{"formula": "FePdNi4 intermetallic", "sg": "C2/m", "case": "(110) surface, 12.8 Å film", "xc": "MACE-MPA-0 (machine-learned potential)", "γ_surf [J m-2]": 2.32}
{"formula": "Ru2Ir2Co intermetallic", "sg": "R3m", "case": "(11-20) surface, 6.7 Å film", "xc": "DFT (r2SCAN)", "remark": "doubtful", "density of electronic states g(E) within roughly 0.2 eV on either side of the Fermi level [states/eV per atom]": 1.116, "spin polarization P close to the Fermi level [%]": -8.75, "maximum local spin moment [μ_B]": 2.096}
{"formula": "LaScAgGa intermetallic", "case": "slab model of the (110) surface, about 13 Å thick, with Sn for the outermost Ga", "xc": "DFT (r2SCAN)", "computed band-gap energy [eV]": 0.00}
{"formula": "Ru4Bi7Pb intermetallic", "sg": "Cm", "xc": "DFT-PBEsol", "remark": "doubtful: the cell and its end members may not have kept one structure", "ΔE_mix vs. Pnnm RuBi2 and Pnnm RuPb2 [meV atom⁻¹]": 15.87}